Computed values

When Li2Ba3Cd2S6 (P-3m1) is calculated with r²SCAN+rVV10, the ΔH_f is -1.62 eV per atom.

When rubidium hexafluorotantalate(V) (RbTaF₆) (P312) is calculated with PBE, the ΔH_f is -3.28 eV per atom.

We ran PBE on sodium orthothioborate (Na₃BS₃) (P321) and found that its ΔH_f is -0.93 eV per atom.

When LaMnCuGe2 (I-4m2) is calculated with PBE, the ΔH_f is -0.48 eV per atom.

When LiCr₂F₆ (R3) is calculated with PBE, the ΔH_f is -2.57 eV per atom.

When Ta₅Zn₁₈ (P4/mmm) is calculated with r2SCAN, the ΔH_f is -0.08 eV per atom.

When K2BaGe4 (P3m1) is calculated with r2SCAN, the ΔH_f is -0.25 eV per atom.

We ran PBEsol on ZnCr2TeSe3 (R-3m) and found that its ΔH_f is -0.43 eV per atom.

When NH₂TeF₅ (P2₁) is calculated with r²SCAN+D4, the ΔH_f is -1.52 eV per atom.

We ran r²SCAN+rVV10 on CsCd2Te3 (P42/mmc) and found that its ΔH_f is -0.59 eV per atom.

When NaCdMoF₆ (P3̄1c) is calculated with r²SCAN+U, the ΔH_f is -2.75 eV per atom.

We ran PBE on Ti₄Rh (I4/mmm) and found that its ΔH_f is -0.33 eV per atom.